First-principles data

Task: estimate the r²SCAN+D3(BJ) result for a freestanding sheet of O₂Sn (P6₃mc, hexagonal) (5-layer).
Answer: average nearest-neighbor distance 2.095 angstrom, thickness excluding van der Waals radii 19.60 angstrom and mean layer spacing 4.405 angstrom

Task: estimate the GGA-PBEsol result for a (100)-oriented body-centered tetragonal In surface (slab thickness = 10.1 Å).
Answer: average nearest-neighbor distance 3.200 angstrom and distance between the top and bottom atomic planes of the slab 8.042 angstrom

Task: estimate the GGA-PBEsol result for the (11-20) surface of Li2Ag2Cl3Br (R3m) (3.8 Å film).
Answer: average nearest-neighbor distance 2.367 angstrom, distance between the top and bottom atomic planes of the slab 2.751 angstrom and shortest nearest-neighbor distance 2.319 angstrom

Task: estimate the GGA-PBEsol result for a (010)-oriented CrHfN₃Ta surface (Imm2, orthorhombic) (slab thickness = 6.5 Å).
Answer: average nearest-neighbor distance 2.092 angstrom, distance between the top and bottom atomic planes of the slab 4.595 angstrom and shortest nearest-neighbor distance 2.017 angstrom

Task: estimate the GGA-PBEsol result for the (100) surface of GaAl4As5 (I-4) (9.0 Å film).
Answer: average nearest-neighbor distance 2.491 angstrom, distance between the top and bottom atomic planes of the slab 7.914 angstrom and shortest nearest-neighbor distance 2.443 angstrom

Task: estimate the GGA-PBEsol result for the (110) surface of zinc-blende GaP (F-43m) (11.5 Å film).
Answer: average nearest-neighbor distance 2.334 angstrom, distance between the top and bottom atomic planes of the slab 10.04 angstrom and shortest nearest-neighbor distance 2.317 angstrom

Q: What does GGA-PBEsol give for a (100)-oriented Si₄TaW surface (C2/m, monoclinic) (slab thickness = 4.0 Å)?
A: The average nearest-neighbor distance is 2.527 angstrom, the distance between the top and bottom atomic planes of the slab is 2.488 angstrom and the shortest nearest-neighbor distance is 2.488 angstrom.

Task: estimate the r²SCAN result for the (001) surface of HfTiO4 (C2/m) (12.9 Å film).
Answer: average nearest-neighbor distance 1.898 angstrom, distance between the top and bottom atomic planes of the slab 11.27 angstrom and shortest nearest-neighbor distance 1.791 angstrom